Computed values

When ordered Mg0.75Zn0.25O in Cmmm (+3.6% biaxial strain parallel to (001)) is calculated with PBEsol on HSE06 bands+SOC, the isotropic average of the electron mobility at T = 300 K is 199.2 cm2/V·s, the mean electron mobility in the plane of strain at 300 K is 203.6 cm2/V·s and the μe at 300 K (⊥ strained plane) is 190.4 cm2/V·s. We ran PBEsol on HSE06 bands+SOC on InAlSb2 in P-4m2 (+2% biaxial strain in the (001) plane) (remark: doubtful: the result may have an error that comes from the set-up or the analysis) and found that its isotropic average of the electron mobility at T = 300 K is 8311 cm2/V·s, its mean electron mobility in the plane of strain at 300 K is 8442 cm2/V·s and its μe at 300 K (⊥ strained plane) is 8048 cm2/V·s. When ordered Sc0.25Ga0.5Al0.25N in Pmm2 (+1% axial strain in the [100] direction) is calculated with PBEsol on HSE06 bands+SOC, the isotropic average of the electron mobility at T = 300 K is 850.5 cm2/V·s, the electron mobility along the stress direction at 300 K is 935.6 cm2/V·s and the μn (⊥ stress, avg., 300 K) is 807.9 cm2/V·s. We ran PBEsol on HSE06 bands+SOC on rhombohedral Al4C3 (-4.5% axial strain in the [1-100] direction) and found that its isotropic average of the electron mobility at T = 300 K is 209.7 cm2/V·s, its electron mobility along the stress direction at 300 K is 121.1 cm2/V·s, its μn (⊥ stress, avg., 300 K) is 254.0 cm2/V·s, its one-third of the trace of the hole mobility tensor at 300 K is 84.28 cm2/V·s, its longitudinal hole mobility μh (along the stress, T = 300 K) is 185.3 cm2/V·s and its 300 K mobility of holes averaged over directions perpendicular to the stress is 33.78 cm2/V·s. When InS in Pnnm (-1.2% biaxial strain parallel to (100)) is calculated with PBEsol on HSE06 bands+SOC, the isotropic average of the electron mobility at T = 300 K is 90.39 cm2/V·s, the mean electron mobility in the plane of strain at 300 K is 114.5 cm2/V·s, the μe at 300 K (⊥ strained plane) is 42.08 cm2/V·s, the one-third of the trace of the hole mobility tensor at 300 K is 54.10 cm2/V·s, the average μh in the strain plane at 300 K is 41.59 cm2/V·s and the out-of-plane hole mobility at 300 K (normal to the strain plane) is 79.11 cm2/V·s. Measurements on unstrained InS (orthorhombic, Pnnm) find an electron mobility of 50 cm²/(V s). When Al2MgSe4 in I-42m is calculated with PBEsol on HSE06 bands+SOC, the isotropic average of the electron mobility at T = 300 K is 389.7 cm2/V·s, the basal-plane electron mobility at 300 K is 412.4 cm2/V·s and the mobility of electrons parallel to the c axis at T = 300 K is 344.3 cm2/V·s. We ran PBEsol on HSE06 bands+SOC on PtCa2Se in P4/mmm and found that its isotropic average of the electron mobility at T = 300 K is 271.5 cm2/V·s, its basal-plane electron mobility at 300 K is 327.4 cm2/V·s and its mobility of electrons parallel to the c axis at T = 300 K is 159.7 cm2/V·s. When SrTe in P6_3/mmc (+1.2% axial strain in the [11-20] direction) is calculated with PBEsol on HSE06 bands+SOC, the isotropic average of the electron mobility at T = 300 K is 49.64 cm2/V·s, the electron mobility along the stress direction at 300 K is 65.45 cm2/V·s, the μn (⊥ stress, avg., 300 K) is 41.74 cm2/V·s, the one-third of the trace of the hole mobility tensor at 300 K is 58.91 cm2/V·s, the longitudinal hole mobility μh (along the stress, T = 300 K) is 60.56 cm2/V·s and the 300 K mobility of holes averaged over directions perpendicular to the stress is 58.08 cm2/V·s.